Simulation summary

At the r²SCAN with HSE06 band edges level, a Li$_\text{Mg}$ center in ordered Mg$_{0.125}$Zn$_{0.875}$O (P3m1) (in the growth regime where the defect forms most readily) (remark: further charges may be stable) shows a defect formation energy E^f for a mid-gap Fermi level of 0.66 eV.